Calculated properties

Formula; Symmetry; Theory; Result; observed
MgAl3Si4; Im-3m; DFT (r2SCAN); "D_calc 2.85 g cm⁻³; E_hull (compound itself excluded from the hull) 399 meV/atom; cohesive energy Ec 3.53 eV atom⁻¹; density of states at the Fermi energy 0.48 per eV per atom"; -
(S2)(AsCl3); P-1; rev-vdW-DF2; "D_calc 2.34 g cm⁻³; E_hull (compound itself excluded from the hull) 93 meV/atom"; -
scandium gallium oxide (ScGaO3); C2/m; DFT (r2SCAN); "D_calc 4.59 g cm⁻³; E_hull (compound itself excluded from the hull) 0 meV/atom; cohesive energy Ec 6.05 eV atom⁻¹"; -
MgCdZnAsP; P3m1; r2SCAN+rVV10; "D_calc 4.98 g cm⁻³; E_hull (compound itself excluded from the hull) 50 meV/atom; cohesive energy Ec 2.66 eV atom⁻¹"; -
Cs2K3O; Immm; DFT-PBEsol; "D_calc 1.89 g cm⁻³; E_hull (compound itself excluded from the hull) 75 meV/atom; density of states at the Fermi energy 0.52 per eV per atom"; -
BaSrMg3F10; P21/c; DFT (r2SCAN); "D_calc 4.25 g cm⁻³; cohesive energy Ec 5.16 eV atom⁻¹"; -
In2Ga2GeSiAs3P; Cm; r2SCAN+rVV10; "D_calc 5.08 g cm⁻³; E_hull (compound itself excluded from the hull) 61 meV/atom; cohesive energy Ec 3.57 eV atom⁻¹"; -
BiSbSeS3; C2/m; r2SCAN+rVV10; "D_calc 5.55 g cm⁻³; E_hull (compound itself excluded from the hull) 31 meV/atom; cohesive energy Ec 3.17 eV atom⁻¹"; -
barium silver gallium telluride (Ba3AgGaTe5); Pnma; r2SCAN+rVV10; "D_calc 5.75 g cm⁻³; E_hull (compound itself excluded from the hull) 65 meV/atom; cohesive energy Ec 3.88 eV atom⁻¹"; -
zinc hafnium oxide (Zn4Hf3O10); Pmn21; DFT (r2SCAN); "D_calc 7.69 g cm⁻³; E_hull (compound itself excluded from the hull) 43 meV/atom; cohesive energy Ec 5.88 eV atom⁻¹"; -
silver indium sulfide (AgInS2); R3m; DFT (r2SCAN); "D_calc 5.43 g cm⁻³; E_hull (compound itself excluded from the hull) 59 meV/atom; cohesive energy Ec 3.31 eV atom⁻¹"; AgInS2 (chalcopyrite, I-42d): density 4.97 g/cm³
ScHf2ZrC4; R-3m; DFT (r2SCAN); "D_calc 8.84 g cm⁻³; E_hull (compound itself excluded from the hull) 56 meV/atom; cohesive energy Ec 7.50 eV atom⁻¹; density of states at the Fermi energy 0.28 per eV per atom"; -
Mg2NiCuGeP; Pmm2; DFT-PBEsol; "D_calc 5.06 g cm⁻³; E_hull (compound itself excluded from the hull) 40 meV/atom; density of states at the Fermi energy 0.40 per eV per atom"; -
CsSb3O8; P-3m1; DFT (r2SCAN); "D_calc 4.64 g cm⁻³; E_hull (compound itself excluded from the hull) 116 meV/atom; cohesive energy Ec 4.04 eV atom⁻¹"; -
lithium boride (LiB); P63/mmc; DFT (r2SCAN); "D_calc 1.36 g cm⁻³; E_hull (compound itself excluded from the hull) 22 meV/atom; cohesive energy Ec 4.10 eV atom⁻¹; density of states at the Fermi energy 0.17 per eV per atom"; -
Fe14GaAl; Cmmm; DFT (r2SCAN); "D_calc 7.65 g cm⁻³; E_hull (compound itself excluded from the hull) 23 meV/atom; cohesive energy Ec 4.55 eV atom⁻¹; density of states at the Fermi energy 0.54 per eV per atom"; -